Simulation summary

Within optB88-vdW//rev-vdW-DF2, the reaction MoOCl4(g) + 2 SiH4(g) → Mo(s) + 2 SiCl2(g) + 4 H2(g) + 1/2 O2(g) (remark: this method missed its lab check, putting depositions too far uphill) is found to have an E_elec(products) − E_elec(reactants) of 3.04 eV, a Gibbs free energy change at 200 °C for gaseous reactants and products each at 1 bar of 0.60 eV, a Gibbs free energy change at 300 °C for gaseous reactants and products each at 1 bar of 0.14 eV and a Gibbs free energy change at 400 °C for gaseous reactants and products each at 1 bar of -0.33 eV. Within optB88-vdW//rev-vdW-DF2, the reaction Rh(EtCp)(CO)2(g) + 37/4 O2(g) → Rh(s) + 7 CO2(g) + 2 CO(g) + 9/2 H2O(g) (remark: this method missed its lab check, putting depositions too far uphill) is found to have an E_elec(products) − E_elec(reactants) of -36.80 eV, a Gibbs free energy change at 200 °C for gaseous reactants and products each at 1 bar of -38.65 eV, a Gibbs free energy change at 300 °C for gaseous reactants and products each at 1 bar of -39.06 eV and a Gibbs free energy change at 400 °C for gaseous reactants and products each at 1 bar of -39.47 eV. the reaction Ru(cymene)(chd)(g) + 8 N2H4(g) → Ru(s) + 16 HCN(g) + 19 H2(g) (chd: 1,3-cyclohexadiene, cymene: p-cymene) was studied in rev-vdW-DF2 (remark: this method missed its lab check, putting depositions too far uphill), where its E_elec(products) − E_elec(reactants) equals 20.32 eV, its Gibbs free energy change at 200 °C for gaseous reactants and products each at 1 bar equals -2.49 eV, its Gibbs free energy change at 300 °C for gaseous reactants and products each at 1 bar equals -6.16 eV and its Gibbs free energy change at 400 °C for gaseous reactants and products each at 1 bar equals -9.87 eV.